| Formula | Symmetry | Case | Method | Result |
|---|---|---|---|---|
| CaAl2Si2O7(OH)2·H2O | Pnma | - | r²SCAN | CBM effective mass 0.47 m₀ |
| tetragonal ordered Mg1.5Zn0.5Ag | P4/mmm, #123 | - | r²SCAN | mean Bader effective charge Q_B of Mg 1.55 e; mean Bader effective charge Q_B of Ag -1.59 e; mean Bader effective charge Q_B of Zn -1.47 e |
| ScNiPtAl | F-43m | - | r²SCAN | free-carrier plasma frequency 3.50 eV; r.m.s. Fermi speed 4.55 ×10⁵ m/s; ρ_0 × λ 19.0 ×10⁻¹⁶ Ω m² |
| monoclinic ZrSnP2O8 | C2/m, #12 | - | r²SCAN | CBM effective mass 2.70 m₀ |
| triclinic C24H28Cl4N4O4Pt | P-1, #2 | - | r2SCAN+rVV10 | distance between the nearest nitrogen and hydrogen atoms 1.02 angstrom; distance between the nearest hydrogen and carbon atoms 1.08 angstrom; distance between the nearest carbon and oxygen atoms 1.22 angstrom; distance between the nearest nitrogen and carbon atoms 1.28 angstrom; first-neighbor distance r(C–C) 1.38 angstrom; distance between the nearest nitrogen and platinum atoms 2.02 angstrom |
| Sc2CoRh | P4/mmm | - | r²SCAN | K_0 123 GPa |
| monoclinic CuKSbBr6 | C2, #5 | - | r2SCAN+rVV10 | CBM effective mass 7.80 m₀ |
| tetragonal Ga4AuPt | P4/mmm, #123 | - | r²SCAN | bare intraband plasma frequency ħω_p 7.71 eV; minimum Drude plasma frequency over polarization directions 7.48 eV; lowest-energy plasmon 14.94 eV; plasmonic figure of merit −ε′/ε″ at 633 nm 1.2; fraction of incident sunlight absorbed by an opaque specimen 26 %; T_lum (film thickness 10 nm) 38 % |
| V4Mn3Ir | Pmmm | - | r²SCAN | distance between the nearest vanadium and manganese atoms 2.59 angstrom; distance between the nearest vanadium and iridium atoms 2.61 angstrom |
| monoclinic Ca2P2S6 | P2_1/c, #14 | - | r²SCAN | hole effective mass at 13° from the c axis 1.6 m₀; hole effective mass m_h* at 13° from the (100) normal 2.3 m₀; hole mass along the b-axis 5.0 m₀ |
| double perovskite MnCoY2O6 | - | - | r2SCAN+U | number of electrons in occupied 4d states per Y atom 1.2; DOS-weighted average of E − E_VBM over occupied Y 4d states -3.47 eV; number of electrons in occupied 3d states per Co atom 7.1; DOS-weighted average of E − E_VBM over occupied Co 3d states -2.70 eV; number of electrons in occupied 3d states per Mn atom 4.8; DOS-weighted average of E − E_VBM over occupied Mn 3d states -4.22 eV |
| monoclinic C2H3N3S | P2_1/c, #14 | - | r2SCAN+rVV10 | electron effective mass m_e* at 4° from c 3.8 m₀; m_e* at 4° from the (100) plane normal 5.2 m₀; electron effective mass along b 6.5 m₀ |
| tetragonal Sn2SrBa2 | P4/mbm, #127 | - | r²SCAN | number of electrons in occupied 5p states per Ba atom 6.0; barium 5p band centre (filled states only, Fermi level at zero) -13.79 eV; number of electrons in occupied 5s states per Sn atom 1.7; tin 5s band centre (filled states only, Fermi level at zero) -6.49 eV; number of electrons in occupied 5p states per Sn atom 3.8; tin 5p band centre (filled states only, Fermi level at zero) -1.07 eV |
| orthorhombic AlGaCuZr | Pmmm, #47 | - | r²SCAN | Fermi-level density of states 0.33 per eV per atom |
| NaCl-type AmN | - | - | r²SCAN | mean Bader effective charge Q_B of Am 1.64 e; mean Bader effective charge Q_B of N -1.64 e |
| monoclinic Pd2Zr2P3 | C2/m, #12 | - | r²SCAN | rigidity modulus 68.0 GPa; Young's modulus 177 GPa; Poisson's ratio 0.30; density 6.90 g cm⁻³; incompressibility K 144 GPa; universal anisotropy 0.34 |
| monoclinic Ag2SrF6 | P2_1/m, #11 | - | r2SCAN shifted to the HSE06 gap | long-wavelength index of refraction 1.77; optical dielectric constant 3.14; n(589 nm) 1.90; birefringence in the long-wavelength limit 0.361; refractive-index anisotropy at 589 nm 0.501; V_d 4.9 |
| trigonal SnMg2Rb3F9 | P-3m1, #164 | Mössbauer hyperfine parameters of 119Sn | r²SCAN | Sn Mössbauer shift δ (w.r.t. CaSnO3 or SnO2) 4.56 mm/s; electric quadrupole splitting at the tin nucleus 0.17 mm/s; main component V_zz of the EFG tensor at Sn -2.10 ×10²¹ V/m²; asymmetry parameter η of the Sn EFG tensor 0.00 |
| rhombohedral ZrCu3Fr2F12 | R-3m, #166 | - | r²SCAN | in-plane (ab) hole effective mass 14 m₀; hole effective mass along the c axis 9.3 m₀ |
| orthorhombic Al4AgRhY2 | Amm2, #38 | - | r²SCAN | resistivity × MFP, worst axis 38.0 ×10⁻¹⁶ Ω m² |
| orthorhombic CuAg2Cl2F | Cmc2_1, #36 | - | HSE06 | computed VBM–CBM gap 2.00 eV |
| orthorhombic Au2Mn | Cmcm, #63 | - | r²SCAN | average atomic basin volume of manganese from Bader analysis 11.3 Å³; average atomic basin volume of gold from Bader analysis 19.6 Å³ |
| YPd15Bi4 | P4/mmm | - | r²SCAN | ΔE_f -0.35 eV/atom |
| tetragonal Sn2ScY2 | P4/mbm, #127 | - | r²SCAN | first-neighbor distance r(Sn–Sn) 2.95 angstrom; distance between the nearest scandium and tin atoms 3.02 angstrom; distance between the nearest yttrium and tin atoms 3.09 angstrom |